{"formula": "orthorhombic hafnium oxide", "sg": "Pca21, No. 29", "case": "(N_O + H_i) complex, charge -1, spin 1/2, on the O site with 3 Hf at a mean 2.10 Å, about C1 symmetry, nucleus: H with 1 N at 1.02 Å and 2 Hf at 2.37 to 2.41 Å, part of the defect, 2.76 Å from the atom with the most spin", "xc": "HSE06 hybrid DFT", "remark": "this charge is never the stable one; the electron may be partly the host's own", "¹H isotropic hyperfine coupling constant [MHz]": 1.17, "¹H dipolar hyperfine coupling T (A∥ = a_iso + 2T) [MHz]": 1.44, "N↑ − N↓ in the atom's Voronoi cell [electrons]": 0.005}
{"formula": "wurtzite aluminum nitride", "sg": "P63mc, No. 186", "case": "(Y_Al + H_i) complex, charge 0, spin 1/2, about Cs symmetry, nucleus: H with 2 Al at 2.00 Å, 4 N at 2.04 to 2.28 Å and 1 Y at 2.15 Å, part of the defect and with the most spin", "xc": "PBEsol on HSE06 geometries", "remark": "this charge is never the stable one", "¹H isotropic hyperfine coupling constant [MHz]": 919, "¹H dipolar hyperfine coupling T (A∥ = a_iso + 2T) [MHz]": 1.80, "N↑ − N↓ in the atom's Voronoi cell [electrons]": 0.468}
{"formula": "corundum (alumina)", "case": "(Zr_Al + H_i) complex, charge -2, spin 1, about C3 symmetry, nucleus: H with 1 Al at 1.61 Å and 1 Zr at 1.78 Å, part of the defect, 1.78 Å from the atom with the most spin", "xc": "PBEsol on HSE06 geometries", "remark": "not a gapped ground state in this method", "¹H isotropic hyperfine coupling constant [MHz]": -14.5, "¹H dipolar hyperfine coupling T (A∥ = a_iso + 2T) [MHz]": 4.65, "N↑ − N↓ in the atom's Voronoi cell [electrons]": 0.116}